Computed values

compound & space group & case & theory & remark & result \\
\hline
Ru (0001), bare & - & full inhibitor layer of pivalic acid (bound by tBuCOOH → C5H9O2* + ½ H2), 1.57 nm² supercell, coverage of 3.8 molecules/nm² & r²SCAN+rVV10 & - & largest opening diameter after removal of the most weakly bound molecule 3.4 Å; A_vdW/A_surface, with A_vdW the area covered by the molecules' van der Waals spheres 0.93; diameter of the largest opening between the molecules 3.1 Å; mean height of the topmost atoms of the molecules above the surface 5.9 Å \\
gaseous AlFI2 & - & name: fluorodiiodoaluminium & ωB97X-D3(BJ) & - & Al Hirshfeld charge 0.50 e; F Hirshfeld charge -0.29 e; Hirshfeld charge per I atom -0.10 e \\
SiO2 on Si0.5Ge0.5(001) strained to Si & - & Si dangling bond (backed by two Si and one Ge, a model of the Pb1 centre) near the interface, 1.0 Å into the Si0.5Ge0.5 from interface 1, total charge 0, reaction: Si• + H2 → Si-H + H & DFT (r2SCAN) & one path at one site in one model; the same calculation in HSE06 missed its lab check & E_TS − E_IS 1.23 eV; backward barrier 0.08 eV; reaction energy ΔE_r (E_FS − E_IS) 1.15 eV \\
*RhCl₂ + *H → *RhCl + *HCl on the mixed Al/Rh-terminated RhAl(110) surface & - & - & RPBE//rev-vdW-DF2 & only an estimate, as no saddle converged & energy barrier measured from the isolated adsorbed reactants 1.43 eV \\
amorphous InGaZnO4 & - & O atom (neighbours Ga at 1.84 Å (which has 4 O), Zn at 2.06 Å (5 O), In at 2.10 Å (5 O); 3.33 Å from the defect) at an O vacancy (charge +1; the missing O was bonded to 3 In and 1 Zn; nearest metals Zn at 1.8 Å, In at 2.2 Å, In at 2.4 Å, In at 2.5 Å and Zn at 3.0 Å) & HSE06 on r²SCAN geometries & not checked against measurements; a learned potential made the glass; this form is never the stable one in HSE06 & ¹⁷O Fermi contact term -34.1 MHz; oxygen-17 principal hyperfine parameter A of smallest magnitude -24.1 MHz; oxygen-17 principal hyperfine parameter A of intermediate magnitude -24.3 MHz; largest-magnitude principal value of the ¹⁷O hyperfine tensor -53.8 MHz \\
Cu adatom at a close-packed step on Cu(100) with Ti at alternate step-edge sites & - & - & transition-state theory on r²SCAN+rVV10 with PBEsol's prefactor & this method missed its lab check on barriers; the added element's arrangement is assumed & hopping rate per path along the step edge, at its foot, at 25 °C 23000 s⁻¹; hopping rate per path along the step edge, at its foot, at 100 °C 1e+06 s⁻¹; hopping rate per path along the step edge, at its foot, at 250 °C 7.9e+07 s⁻¹; hopping rate per path along the step edge, at its foot, at 400 °C 8.7e+08 s⁻¹ \\
Sn₃GaHf₅ & No. 193 & r2SCAN-relaxed structure & r²SCAN + SOC + Boltzmann transport with a constant relaxation time & the same calculation in r2SCAN missed its lab check on Hall coefficients for a constant mean free path; so anisotropic that a polycrystal's value can lie far from the mean & ordinary R_H at 295 K (H ∥ a, low-field limit, negative if electron-like) 1.45 ×10⁻¹⁰ m³/C; R_H (ordinary, B → 0, B ∥ c, T = 295 K, negative if electron-like) 1.95 ×10⁻¹⁰ m³/C; direction-averaged ordinary low-field Hall coefficient R_H at 295 K (negative for electrons) 1.62 ×10⁻¹⁰ m³/C \\
LuCuSn & P63mc & r2SCAN structure & hybrid DFT (HSE06) & - & G/A (ballistic) across (0001) 0.0844 ×10¹⁵ S/m²; G/A (ballistic) across (10-10) 0.144 ×10¹⁵ S/m²; G/A (ballistic) across (11-20) 0.147 ×10¹⁵ S/m²; G/A (ballistic) across (10-11) 0.134 ×10¹⁵ S/m² \\
bare (111)-oriented iridium surface & - & Si atom (in C2H6NSi; bonded to N, and to 3 Ir of the surface) of reacted SiH3(NMe2) (split into C2H6NSi (on Ir) and 3 × H (on Ir)), at a coverage of 0.98/nm² & PBEsol ΔSCF on r²SCAN+rVV10 geometries & its lab check passed, but had no case like this; other products may be lower & Si 2p3/2 core-level binding energy relative to E_F (calibrated against one experimental peak) 100.10 eV \\
Cl at the asymmetric 31° grain boundary (-5 -3 4)/(-3 2 1) in θ-CuAl2 & - & lowest arrangement found, 3.63 solute atoms per nm² & RPBE & not checked against measurements; the solute changed the boundary's structure & mean E_seg per solute atom (vs. most stable site in bulk CuAl₂, negative = bound) -1.78 eV \\
Si₂₈B₆P₄O₇₅ glass (a borophosphosilicate with Si, B and P in the atomic proportions 14:3:2) & - & reaction P=O + NH3 → P(NH2)-OH of one molecule with one P=O bond, lowest identified by screening such bonds & rev-vdW-DF2 on r²SCAN+rVV10 geometries & barely checked against measurements; the glass is a bond-switching model; probably about 0.2 eV too low, to judge by coupled cluster on molecules & ΔE‡ (relative to the separated gas molecule and glass) 0.86 eV \\
an isolated pair of neutral Sc and Se atoms & - & lowest electronic state found, head-on collision, by centre-of-mass energy & scalar-relativistic PBE0 & not checked against measurements & closest-approach distance at 1000 eV 0.537 Å; closest-approach distance at 3000 eV 0.3724 Å \\